| formula | system | functional | remark | result |
|---|---|---|---|---|
| Σ3(22-1)/(001)[1-10] asymmetric tilt GB in bcc W | - | LAK + Landauer transport | the same calculation in r2SCAN missed its lab check | specific resistance 1.96 fΩ m²; mean electron reflection probability (incident from the (22-1) grain) 58.1 %; mean electron reflection probability (incident from the (001) grain) 61.1 %; Landauer conductance per area 0.3034 ×10¹⁵ S/m² |
| gaseous WCp(CO)2 | name: dicarbonyl(cyclopentadienyl)tungsten | ωB97X-D3(BJ) | a ground state's spin is unsure | Hirshfeld charge on the W atom 0.19 e; Hirshfeld charge on the cyclopentadienyl ligand 0.04 e; Hirshfeld charge on each carbonyl ligand -0.12 e; Hirshfeld spin population on the W atom 2.12; Hirshfeld spin population on the cyclopentadienyl ligand 0.23; Hirshfeld spin population on each carbonyl ligand 0.33 |
| gaseous HfCp2Me⁻ | singlet, anion of: bis(cyclopentadienyl)(methyl)hafnium | r2SCAN-D4//ωB97X-D3(BJ) | more diffuse functions might bind the anion more | electronic energy of the triplet relative to the singlet 0.08 eV |
| substrate-free 1L 1T-PtSe$_{2}$ containing an intralayer H interstitial | - | rev-vdW-DF2 | not checked against measurements | binding energy of the free neutral atom to the sheet (positive if bound) 1.50 eV |
| gaseous IrOCl3 | name: trichlorooxoiridium | binary-encounter-Bethe (BEB) theory on Hartree-Fock orbitals with an ωB97M-V threshold | not checked against measurements; Hartree-Fock's electronic state may differ from DFT's | total electron-impact ionization cross section at 12 eV 0.359 Å²; total electron-impact ionization cross section at 15 eV 1.45 Å²; total electron-impact ionization cross section at 20 eV 4.51 Å²; total electron-impact ionization cross section at 30 eV 9.19 Å²; total electron-impact ionization cross section at 50 eV 13.3 Å²; total electron-impact ionization cross section at 70 eV 14.3 Å² |
| initially clean m-HfO$_{2}$(-111) after O → 2 Cl exchange at 1.5 O sites per nm² | reaction O(surface) + 2 HCl(g) → 2 Cl(surface) + H2O(g), 1.31 nm² supercell | r2SCAN+rVV10 | not checked against measurements | mean reaction energy (from zero up to this coverage) -2.33 eV; mean reaction energy (from 0.8 per nm² up to this coverage) -2.24 eV |
| a-InGaZnO$_{4}$ obtained at a quenching rate of 3 K ps⁻¹ | O atom (bonded to 1 In, 1 Ga and 2 Zn; 2.93 Å from the defect) at an O vacancy holding one H (charge +1; as H on metal; the missing O was bonded to 2 In, 1 Ga and 1 Zn; nearest metals Ga at 1.6 Å, Zn at 2.0 Å, In at 2.2 Å, In at 2.6 Å and Zn at 3.3 Å) | r²SCAN | such values missed their lab check; a learned potential made the glass | quadrupole coupling C_Q of ¹⁷O -3.77 MHz; field-gradient asymmetry η 0.46 |
| wurtzite Al$_{0.75}$Sc$_{0.25}$N with oxygen substituted on 6.25% of anion sites and a compensating cation-vacancy concentration of 2.08% of cation sites | (0001) film, -1% epitaxial strain, one Al$_{35}$Sc$_{12}$N$_{45}$O$_{3}$ SQS supercell, single-domain state | r2SCAN+rVV10 | not checked against measurements | piezoelectric constant e33 1.80 C/m²; piezoelectric constant e31 -0.71 C/m²; piezoelectric constant e15 -0.33 C/m²; piezoelectric constant e31,f of a clamped film -1.52 C/m² |
| oxidation reaction between H$_{2}$SO$_{5}$(aq) and the silicon-carbon bond of Si(OH)$_{3}$-CH$_{3}$ (cluster representation of a low-permittivity organosilicate) | stepwise oxidation by 1 molar preassociated etchant with 3 added explicit waters | ωB97M-V/SMD//B3LYP-D4 | this method missed its lab check; the change with temperature is unreliable; probably too high, as this functional overestimates saddles with a long O-O bond | Gibbs energy barrier at 80 °C (largest rise from the reactants or any minimum reached first) 173.7 kJ/mol; log10 of the Eyring rate per bond in s⁻¹ (80 °C, 1 mol/L of preassociated etchant) -12.8; Gibbs energy barrier at 130 °C (largest rise from the reactants or any minimum reached first) 184.5 kJ/mol; log10 of the Eyring rate per bond in s⁻¹ (130 °C, 1 mol/L of preassociated etchant) -11.0 |
| bare cubic TaN(100), distorted | reaction BuPO3H2 → O2P(OH)Bu* + H* (by O-H scission, on the surface's metal atoms; BuPO3H2 = butylphosphonic acid), surface cell area 1.54 nm² | r2SCAN+rVV10 | this method missed its lab check on barriers; a structure isn't fully relaxed; the ideal slab's distortion is peculiar to this cell | transition-state energy (relative to the separated reactants) -1.92 eV |
| a 5-atom Pt cluster on Ru(0001) | unreacted with the surface | RPBE | the same calculation in r2SCAN+rVV10 missed its lab check; a larger cell may hold a lower, longer shape | energy of the heaped or upright form less the flat-lying form 1.04 eV |
| interstitial H in amorphous In-Ga-Zn-O with an In:Ga:Zn atomic ratio of 1:1:4 | 156-atom supercell, sample 4, E$_{F}$ at the CBM, referenced to ½H$_{2}$ | DD-PBE0 | a learned potential made the glass; not checked against measurements | formation energy at the most stable site (charge +1) -0.49 eV; formation energy at the most stable site (charge -1, counting only the hydride at -1) -0.25 eV |